Relaxed structures from a DFT study of the reaction O-H* + O-GaMe2* → (O)2GaMe* + CH4 (later ligand exchange; following O-H* + GaMe3 → O-GaMe2* + CH4; the grafted Ga is bonded to two O of the surface) on hydroxylated monoclinic HfO2(001), with 7.6 bridging OH per nm²

They can include metastable forms, forms that only their symmetry keeps from distorting, and reference structures, such as a clean host or a free molecule. Many lattices were held, and may come from another functional. Learned potentials proposed many of the starting structures, and made any amorphous part.

A slab (1 C, 1 Ga, 17 H, 32 Hf and 72 O atoms), relaxed in r2SCAN+rVV10 with the first 36 atoms held:
123
Lattice="10.179 0 0 0 10.3684 0 0 0 27.5" pbc="T T F"
H 3.292 1.962 6
H 8.381 1.962 6.001
H 3.289 7.146 6
H 8.379 7.145 6
O 3.831 1.323 6.473
O 8.92 1.324 6.473
O 3.829 6.508 6.472
O 8.919 6.507 6.472
H 0.565 0.193 6.641
H 5.654 0.192 6.641
H 0.564 5.377 6.64
H 5.653 5.374 6.643
O 4.339 3.886 6.775
O 9.429 3.885 6.775
O 4.34 9.07 6.774
O 9.429 9.07 6.774
O 1.188 0.791 7.1
O 6.277 0.791 7.099
O 1.187 5.975 7.099
O 6.276 5.973 7.1
Hf 2.993 4.966 7.691
Hf 8.083 4.966 7.691
Hf 2.994 10.15 7.691
Hf 8.083 10.15 7.691
Hf 5.069 2.406 7.925
Hf 10.158 2.406 7.924
Hf 5.069 7.59 7.924
Hf 10.158 7.59 7.924
O 1.733 3.438 8.218
O 6.823 3.437 8.218
O 1.733 8.621 8.218
O 6.823 8.621 8.218
O 3.591 1.225 9.029
O 8.681 1.225 9.029
O 3.592 6.409 9.028
O 8.681 6.409 9.028
O 4.031 3.887 9.313
O 9.121 3.883 9.308
O 4.03 9.07 9.313
O 9.121 9.069 9.309
O 0.823 1.631 9.813
O 5.909 1.636 9.822
O 0.823 6.814 9.804
O 5.908 6.822 9.82
Hf 2.461 2.771 10.198
Hf 7.551 2.774 10.198
Hf 2.459 7.953 10.196
Hf 7.55 7.956 10.199
Hf 9.788 0.219 10.647
Hf 9.791 5.404 10.646
Hf 4.696 0.222 10.653
Hf 4.694 5.409 10.652
O 6.379 4.259 10.945
O 1.287 4.244 10.951
O 1.286 9.425 10.957
O 6.371 9.426 10.958
O 3.132 1.33 11.598
O 8.22 1.326 11.595
O 3.132 6.518 11.591
O 8.219 6.513 11.602
O 3.613 3.849 11.88
O 8.705 3.842 11.875
O 3.617 9.029 11.886
O 8.702 9.029 11.872
O 0.386 0.942 12.485
O 5.467 0.931 12.503
O 0.394 6.138 12.464
O 5.464 6.127 12.512
Hf 2.052 4.957 12.818
Hf 7.134 4.952 12.809
Hf 2.047 10.136 12.816
Hf 7.146 10.142 12.811
Hf 4.28 2.396 13.272
Hf 9.38 2.385 13.267
Hf 4.275 7.588 13.279
Hf 9.366 7.565 13.266
O 5.922 3.544 13.624
O 0.815 3.569 13.651
O 0.793 8.769 13.663
O 5.91 8.751 13.676
O 2.696 1.286 14.166
O 7.804 1.265 14.166
O 7.775 6.444 14.191
O 2.741 6.457 14.153
O 8.255 3.906 14.437
O 8.24 9.109 14.444
O 3.162 3.939 14.457
O 3.13 9.127 14.452
O 0.019 6.76 15.098
O 5.03 1.712 15.212
O 10.164 1.668 15.207
O 5.053 6.914 15.285
Hf 1.681 2.779 15.541
Hf 6.739 2.787 15.524
Hf 6.737 8.05 15.532
Hf 1.603 8.027 15.561
Hf 8.892 5.363 15.73
Hf 3.7 0.244 15.802
Hf 8.83 0.23 15.804
Hf 3.704 5.448 15.794
O 0.414 4.316 16.397
O 5.482 4.343 16.355
O 0.095 9.15 16.441
O 5.421 9.531 16.382
O 2.502 1.44 16.746
O 7.628 1.499 16.724
O 2.386 6.568 16.709
O 7.921 6.784 16.751
H 1.035 4.844 16.935
O 2.837 3.968 17.036
O 7.877 4.048 17.032
H 6.062 4.699 17.047
O 2.771 9.145 17.017
O 7.74 9.268 17.036
H 6.075 9.953 16.975
H 3.356 3.277 17.46
H 8.334 3.353 17.52
H 3.303 8.476 17.459
Ga 9.079 8.137 17.596
H 0.623 6.958 18.987
C 9.888 7.506 19.233
H 9.207 6.849 19.776
H 10.163 8.352 19.865
